At the r²SCAN level, Pd$_{2}$BaF$_{8}$ (space group C2/m, #12) shows an electron DOS effective mass of 12 m0, a conduction-band effective DOS at 300 K of 1.1e+21 cm⁻³, an energy offset of the next same-spin conduction band of 0.00 eV, a hole effective mass of 11 m0, a valence-band density-of-states effective mass of 10 m0 and a hole effective density of states (Nv) at 300 K of 8.3e+20 cm⁻³.
At the r²SCAN level, AlAsO$_{4}$ (space group P3$_{1}$21, #152) shows a mean Bader charge on aluminum atoms of 2.59 e, a mean Bader charge on arsenic atoms of 2.97 e and a mean Bader charge on oxygen atoms of -1.39 e.